Calculated properties

| Formula | System | Functional | Remark | a_iso(²⁷Al) [MHz] | ²⁷Al anisotropic hyperfine constant b (A∥ = a + 2b) [MHz] |
|---|---|---|---|---|---|
| aluminium nitride | Ca–O complex (Ca_Al–O_N), charge +1, spin 1/2, about C1 symmetry, nucleus: Al with 4 N at 1.86 to 1.91 Å, 1.91 Å from the atom with the most spin | r²SCAN on HSE06 geometries | the isotropic part lacks core polarization | -26.8 | 0.58 |
| theta-aluminium oxide | Hf–Si complex (Hf_Al–Si_Al), charge -1, spin 1/2, on the Al site with 4 O at a mean 1.77 Å and the Al site with 6 O at a mean 1.93 Å, about Cs symmetry, nucleus: Al with 6 O at 1.82 to 2.03 Å, 4.59 Å from the atom with the most spin | PBEsol on HSE06 geometries | the isotropic part lacks core polarization | 54.0 | 1.91 |